DFT results

Crystal; System; Functional; Remark; ¹⁷O quadrupole coupling C_Q (eQV_zz/h) [MHz]
amorphous oxide with a metal composition of In:Ga:Zn = 1:3:6; "O atom (bonded to 1 In and 3 Zn; 3.27 Å from the defect) at an O vacancy (charge +2; the missing O was bonded to 1 Ga and 3 Zn; nearest metals Ga at 2.1 Å, Zn at 2.4 Å, Zn at 2.4 Å, Zn at 2.6 Å and Zn at 2.9 Å)"; LAK on r²SCAN geometries; "such values missed their lab check; a learned potential made the glass; includes a lasting rearrangement of the glass"; 1.88